First-principles data

At the r2SCAN+rVV10 level, SnGe2Cl6 (P-31m) shows a formation energy of -0.94 eV per atom.